First-principles data

With r2SCAN, we obtain for zinc aluminum tin nitride (ZnAl$_{2}$SnN$_{4}$) (P-42m) an enthalpy of formation of -0.83 eV per atom.

Calculations on Sc$_{10}$O$_{6}$Se$_{9}$ (C2/m) with r2SCAN+rVV10 yield an enthalpy of formation of -2.72 eV per atom.

With r2SCAN, we obtain for Mg2Rh2B (Cmce) an enthalpy of formation of -0.55 eV per atom.

With r2SCAN, we obtain for ordered Na$_{1.5}$Li$_{0.5}$BeF$_{4}$ (P2$_{1}$/c) an enthalpy of formation of -3.27 eV per atom.

With r2SCAN+rVV10, we obtain for Ba6Ag2Zn (Fmmm) an enthalpy of formation of -0.15 eV per atom.

With r2SCAN+U, we obtain for V$_{3}$Cu$_{2}$AgSr$_{2}$O$_{12}$ (I4$_{1}$/a) an enthalpy of formation of -2.19 eV per atom.

Experiment gives Co (face-centered cubic, Fm-3m) a formation enthalpy of 0.11 kcal/mol (298 K, relative to hexagonal Co). With r2SCAN, we obtain for hcp Co (P63/mmc) an enthalpy of formation of 0.03 eV per atom.

Calculations on Sn$_{3}$Te$_{2}$Se (Pnma) with r2SCAN+rVV10 yield an enthalpy of formation of -0.33 eV per atom.